Computed values

Formula, Symmetry, System, Functional, Remark, Result, lab value
In5AgLa(112) surface, "P4/mmm, No. 123", "terminated by 2 In, with LaAgIn beneath", r2SCAN, -, perpendicular relaxation of the outermost indium atoms away from the slab's central plane 0.06 Å, -
Pb0.733Rh0.267Se, Fm-3m, random alloy, r2SCAN+rVV10, "The cell didn't keep the structure that is given, since its atoms moved up to 1.4 Å from their sites and it was strained by 7%, so its values are those of a distorted form", average magnitude of the local Rh spin moment (atomic spheres) 0.15 Bohr magnetons, -
sapphire (Al2O3), -, complex formed by an Al-site vacancy and a Zn dopant on an Al site, PBE0, Zn_Al–v_Al(+2) can rearrange into a lower defect; Zn_Al–v_Al can rearrange into a lower defect; v_Al(+2) can rearrange into a lower defect; the host may rearrange around v_Al(+2); v_Al can rearrange into a lower defect, pairing energy for (Zn_Al-V_Al)[+2] formed from Zn_Al[0] + V_Al[+2] (positive if bound) 0.11 eV, -
Cr3Si(111) surface, "Pm-3n, No. 223", "terminated by a half layer of Cr, with Si beneath", r2SCAN, -, direction-averaged surface stress (tensile positive) -1.2 N/m, -
Mn2CdCl6, "C2/m, No. 12", -, HSE06, -, calculated single-layer band gap 4.94 eV, -
Zn7CdSe8, "F-43m, No. 216", native Se interstitial, r2SCAN with HSE06 band edges, -, number of unpaired electrons in the +1 charge state 1; number of unpaired electrons in the 0 charge state 0.00, -
GaMgF5, "C2221, No. 20", "Er dopant on a Mg site, under the most favorable growth conditions for the defect", r2SCAN with HSE06 band edges, -, formation energy at the VBM for charge state +1 -4.50 eV; formation energy at the VBM for charge state 0 2.34 eV; formation energy at the VBM for charge state -1 9.96 eV, -
CuAu-I-type PtMn, -, dilute limit of Co doping, r2SCAN, it replaces Mn, ΔH_sol at saturation 0.12 eV; misfit volume ΔV -1.8 Å³ per solute atom; impurity magnetic moment 2.2 Bohr magnetons, -
type-I clathrate Si, Pm-3n, "(100) surface, ending in 6 Si over 2 Si, from the bulk band edges", r2SCAN, -, ionization energy 5.61 eV, "Si (diamond, Fd-3m): ionisation energy 5.3 eV (single crystal, (100) face, clean 2x1 reconstructed surface)"
Al8Mn4Y(101) surface, "I4/mmm, No. 139", "YMn2Al2-terminated, with Al beneath and, on the other side, Al-terminated, with Al and Mn2Al2 beneath", r2SCAN, -, mean surface excess energy per unit area 1.64 J m⁻²; average isotropic surface stress (positive = tensile) 0.1 N/m, -
V5Te8(20-1) surface, "C2/m, No. 12", "terminated by a half layer of V, with Te beneath", r2SCAN+rVV10, -, vacuum work function 4.62 eV, -
CuCo2Y2(011) surface, "Immm, No. 71", "terminated by a half layer of Cu, with Co beneath", r2SCAN, -, magnetic moment within the atomic spheres of the uppermost Co atoms 1.58 Bohr magnetons, -